Computed values

1. TiV3CN3 in Pm-3m: r²SCAN volume 8.9 Å³ per atom
2. Mo-Al-Cu compound MoAl2Cu in No. 123: PET-OMat-S (machine-learned potential) min. optical phonon freq. at Γ (imag. as negative) 103.2 1/cm
3. Na2ZnSnS4 (sodium zinc tin sulfide) in No. 121: HSE06 volume 25.0 Å³ per atom
4. Y-Zn-Ga compound Y3Zn2Ga in No. 164: r²SCAN+SOC ΔE_f -0.51 eV atom⁻¹
5. Ir-Al-Ga compound Ir2AlGa in No. 225, on the lattice of Ir2ZnGa: MS0 electronic density of states near the Fermi level (within about 0.2 eV) 0.399 states/eV per atom, Fermi-surface average of v_F 3.619 10⁵ m/s
6. VFeF6 (vanadium iron fluoride) in No. 148, +2% biaxial strain in the (0001) plane, other dimensions held: r²SCAN (remark: doubtful: the reference from which the result counts may be unsound) E_strained − E_unstrained -26.59 meV/atom
7. AsBr6Cs2Na in No. 225: r²SCAN+D3(BJ) calculated VBM–CBM gap 2.76 eV
8. Ba2Ag2CoO2Se2 in I4/mmm: HSE06 net spin moment 0.33 μB per atom